When the alumina–ScV interface is calculated with DFT-r2SCAN (remark: a learned potential made the glass; this method failed a lab check: effective work function on HfO₂), the effective work function of the metal on the dielectric is 3.38 eV. We ran r2SCAN+rVV10 on cubic tantalum nitride (100) with a hexagonal neodymium(0001) overlayer and found that its W_sep is 2.60 J m⁻², its shortest nearest-neighbour distance across the interface is 2.42 Å and its junction contact potential is 0.311 eV.